DFT results

Within AM05, Hf<sub>2</sub>Zn<sub>3</sub>Al<sub>3</sub> in Pmmm, No. 47 is found to have a calculated electronic band gap of 0.0 eV.